Computed values

Crystal, Space group, Case, Method, Remark, Result
"α-Al2O3(0001) after hydroxylation, with 5.1 OH/nm² in terminal and 5.1 OH/nm² in bridging positions", -, "N atom (in C4H13N2Si; bonded to 2 C and Si; accepting an H bond from O) of the adsorbed product of the step O-H* + SiH(NMe2)3 → O-SiH(NMe2)2* + HNMe2, coverage 0.73 per nm²", r²SCAN ΔSCF on r²SCAN+rVV10 geometries, not checked against measurements; the product may have lower forms, "chemical shift ΔEb of the N 1s core level relative to N with 2 C and one Si as bonded neighbours in an isolated HSi(NMe2)3 molecule 0.22 eV; initial-state component of the N 1s chemical shift with respect to N with one Si and 2 C neighbours in tris(dimethylamino)silane vapour 1.23 eV; screening part of the nitrogen 1s chemical shift, ref. N bound to 2 C and Si in gaseous 3DMAS -1.01 eV"
H_fcc/Ru(0001) at θ_H = 1, -, "N atom (bonded to 3 C and Al) of intact adsorbed AlH3(NMe3), coverage 0.99 per nm²", RPBE ΔSCF on r²SCAN+rVV10 geometries, not checked against measurements; the hole is probably overscreened in this small cell, "core-level N 1s binding-energy shift (relative to N bonded to 3 C and Al in gaseous AlH3(NMe3), after adding the adsorbate-free surface's work function) -0.42 eV"
"SiO2(101) (α-cristobalite, single SiOH: 4.9 nm⁻²)", -, "N atom (in C4H14HfN3; bonded to 2 C and Hf; one of 2 alike) of the adsorbed product of the step O-Hf(C5H5)(NMe2)2* + NH3 → O-Hf(NH2)(NMe2)2* + CpH (earlier: HfCp(NMe2)3 binds at O-H and loses NMe2 as HNMe2), coverage 0.61 per nm²", PBEsol ΔSCF on r²SCAN+rVV10 geometries, not checked against measurements; the product may have lower forms, "N 1s binding-energy shift relative to gas-phase HfCp(NMe2)3 (N bonded to 2 C and Hf), averaged over 3 atoms of this kind 0.13 eV"
Si3N4 on Si(111), -, N atom (bonded to 1 H at 1.02 Å and 2 Si at 1.67 to 1.83 Å; 2.8 Å from the defect's centre; 1.1 Å into the amorphous Si3N4 from the interface) at an N vacancy (charge +1; 2.2 Å into the amorphous Si3N4 from the interface) in a stack, PBEsol ΔSCF on HSE06 geometries, atoms' shifts narrowly missed their lab check; one small model of the interface, "N 1s CLS vs. the same atom with the defect absent 1.07 eV; N 1s chemical shift due to initial-state effects, relative to the same atom in the defect-free system 1.25 eV; final-state contribution to the N 1s core-level shift relative to the same atom without the defect -0.18 eV"
"bare, unpassivated (-111) surface of the monoclinic polymorph of HfO2", -, "N atom (bonded to 2 C and Si, and to Hf of the surface) of intact adsorbed SiH3(NiPr2), coverage 0.76 per nm²", HSE06 ΔSCF on r²SCAN+rVV10 geometries, "not checked against measurements; at best metastable, as a reacted form is lower", N 1s core-level shift with respect to gaseous SiH3(NiPr2) (its N bound to 2 C and Si) -0.28 eV
clean cubic TaN(100) in a distorted geometry, -, "N atom (in C2H6N; bonded to 2 C, and to Ta of the surface) of reacted Sn(NMe2)4 (split into C6H18N3Sn (on Ta) and C2H6N (on Ta)), coverage 0.65 per nm²", RPBE ΔSCF on r²SCAN+rVV10 geometries, "not checked against measurements; the thin slab distorts; the surface is metastable, as it has a lower form; the slab is probably too thin, so it may be 0.4 eV off; other products may be lower", work-function-corrected N 1s binding energy shift (adsorbate-free surface Φ added) from N bonded to 2 C and Sn in tetrakis(dimethylamido)tin(IV) vapour -1.89 eV
beta-silicon nitride, P63/m, "Au dopant on a Si site (AuSi), charge -3, atom: N with 2 Si at 1.62 Å and 1 Au at 2.46 Å, 2.5 Å from the defect", PBEsol ΔSCF on r²SCAN geometries, such values missed their lab check, N 1s XPS chemical shift vs. the equivalent site in the defect-free crystal -3.53 eV; N 1s binding energy minus its site-averaged value in the defect-free lattice -3.81 eV
zinc-blende gallium(III) arsenide, F-43m, "Sn dopant on a Ga site next to a N dopant on an As site (SnGa–NAs), charge -1, atom: N with 3 Ga at 1.93 to 1.94 Å, part of the defect", r²SCAN ΔSCF, such values missed their lab check; one k-point can split like atoms by about 0.3 eV, N 1s BE shift referenced to the nitrogen-on-arsenic defect with charge 0 -1.68 eV; initial-state contribution to the N 1s core-level shift relative to substitutional N on the As site in charge state 0 -1.74 eV; final-state contribution to the N 1s core-level shift relative to N on the As site in charge state 0 0.06 eV
bare amorphous InGaZnO4 substrate, -, "N atom (bonded to 2 C and Zr) of intact adsorbed ZrCp(NMe2)3, coverage 0.86 per nm²", PBEsol ΔSCF on r²SCAN+rVV10 geometries, "not checked against measurements; one small patch, and a learned potential made the glass; at best metastable, as a reacted form is lower", "N 1s CLS relative to gas-phase ZrCp(NMe2)3 reference (N bonded to 2 C and Zr, mean over 3 atoms) 0.47 eV"
Si4O5N2-on-silicon system with (001) substrate orientation, -, N atom (bonded to 3 Si at 1.71 to 1.93 Å; 4.2 Å from the defect's centre; 4.1 Å into the amorphous Si4O5N2 from the other interface) at a Si dangling bond (backed by two N and one O) with added O (charge -1; 2.7 Å into the amorphous Si4O5N2 from the interface) in a stack, HSE06 ΔSCF, atoms' shifts narrowly missed their lab check; one small model of the interface, N 1s XPS peak shift toward higher binding energy from the average position inside the amorphous Si4O5N2 before the defect is introduced -1.75 eV
epitaxial Al0.25Ga0.75N constrained to the in-plane lattice of its GaN(0001) substrate, -, N atom (bonded to 4 Ga at 1.93 to 1.97 Å; 3.2 Å from the defect's centre; 6.2 Å into the GaN from the interface at the N face (000-1) of GaN) at an N vacancy (charge +1; 6.2 Å into the GaN from the interface at the N face (000-1) of GaN) in a stack, HSE06 ΔSCF, atoms' shifts narrowly missed their lab check; one small model of the interface; the alloy is an ordered stand-in, N 1s core-level shift (CLS) from the mean binding energy inside the GaN in the absence of the defect 0.41 eV
cubic boron nitride, F-43m, "Sc dopant on a B site (ScB), charge 0, atom: N with 3 B at 1.51 Å and 1 Sc at 1.89 Å, 1.9 Å from the defect", r²SCAN ΔSCF, such values missed their lab check, N 1s XPS chemical shift relative to the defect-free host -1.16 eV; N 1s initial-state CLS vs. defect-free bulk -1.14 eV; final-state contribution to the N 1s core-level shift relative to the perfect crystal -0.02 eV
Ir(111) with a quarter monolayer of O adsorbed at fcc hollows in a (2×2) pattern, -, "N atom (bonded to 2 H and C, and to Ir of the surface; donating 2 H bonds to O) of intact adsorbed MeNH2, coverage 0.98 per nm²", PBEsol ΔSCF on r²SCAN+rVV10 geometries, not checked against measurements, "core-level N 1s binding-energy shift (relative to N bonded to 2 H and C in gaseous MeNH2, after adding the adsorbate-free surface's work function) 0.50 eV"
bare Mo(110), -, "N atom (in C2H6N; bonded to 2 C, and to 2 Mo of the surface) of reacted Ta(NMe2)5 (split into C8H24N4Ta (on Mo) and C2H6N (on Mo)), coverage 0.89 per nm²", r²SCAN ΔSCF on r²SCAN+rVV10 geometries, not checked against measurements; other products may be lower, "core-level N 1s binding-energy shift (relative to N bonded to 2 C and Ta in gaseous Ta(NMe2)5, a mean over 5 such atoms, after adding the adsorbate-free surface's work function) 0.22 eV; initial-state part of the N 1s shift (relative to N bonded to 2 C and Ta in gaseous Ta(NMe2)5, a mean over 5 such atoms, after adding the adsorbate-free surface's work function) 2.36 eV; final-state (screening) part of the N 1s shift (relative to N bonded to 2 C and Ta in gaseous Ta(NMe2)5, a mean over 5 such atoms, after adding the adsorbate-free surface's work function) -2.14 eV"
gaseous nitrogen trifluoride (NF3), -, "N atom (bonded to 3 F), isolated molecule", CCSD(T) with a fixed core hole on r²SCAN+rVV10 geometries, -, ΔBE(N 1s) vs. gas-phase NH3 (reference N bonded to 3 H) 8.87 eV
Al2O3 on GaN(0001), -, N atom (bonded to 4 Ga at 1.88 to 2.10 Å; 2.5 Å from the defect's centre; 3.6 Å into the GaN from the interface at the Ga face (0001) of GaN) at a Ga vacancy (charge -3; 6.1 Å into the GaN from the interface at the Ga face (0001) of GaN) in a stack, PBEsol ΔSCF on HSE06 geometries, atoms' shifts narrowly missed their lab check; one small model of the interface; the glass has partly ordered; not converged with the cell's size, "N 1s CLS vs. the same atom with the defect absent -1.55 eV; N 1s chemical shift due to initial-state effects, relative to the same atom in the defect-free system -1.65 eV"